Simulation summary

At the PBEsol on r2SCAN geometries level, Pd interstitial migration in HfN (hafnium nitride) (Fm-3m) (remark: not checked against measurements) shows a migration energy for three-dimensional diffusion of 1.05 eV, a solution energy at the highest saddle point, relative to bulk Pd of 9.92 eV, a relative energy of the true interstitial configuration, referenced to the most stable configuration with the atom on a host site of 0.99 eV and an interstitial migration energy E_m along a path that never takes a substitutional site of 0.06 eV. According to optB86b-vdW on r2SCAN geometries, Na diffusion via vacancies in HfB2 (hafnium diboride) (P6/mmm) (on the Hf sublattice, in a pair with one Hf vacancy) (remark: not checked against measurements; activation energies built on it missed their lab check) has an E_m in the (001) plane of 5.39 eV, an upper bound on the barrier to 3D long-range migration, E_m of 8.90 eV and a highest transition-state energy among the impurity hops, referenced to the ground-state impurity–vacancy complex of 2.29 eV.